Computed values

DFT-PBEsol predicts that C4GeSi3 in P3m1, no. 156 (-0.75% uniaxial deformation along [0001]) has a lattice constant a of 3.117 Å, a lattice constant c of 10.12 Å, a density of 3.996 g/cm³, a mean distance to the nearest neighbour of 1.887 Å, a shortest distance from C to its first shell of neighbours of 1.866 Å and a longest distance from C to its first shell of neighbours of 1.979 Å.
PBE0 gives GaP2Y in P3m1, no. 156 a computed band gap of 2.1 eV.